| compound | space group | case | theory | average volume per atom [Å^3/atom] |
|---|---|---|---|---|
| orthorhombic O₅TiW | Pmn2₁, no. 31 | (001)-plane biaxial strain: -1.6% | PET-OMat-S (machine-learned potential) | 13.3 |
| hexagonal ordered W₀.₅Mo₀.₅N | P6₃/mmc, no. 194 | - | PBE | 10.2 |